HfZr<sub>7</sub>Fe<sub>2</sub>Ni<sub>2</sub>As<sub>4</sub> (Cm) by r2SCAN meta-GGA → Zr–neighbour distance averaged over the 7 closest atoms 2.796 Å, Hf–neighbour distance averaged over the 7 closest atoms 2.804 Å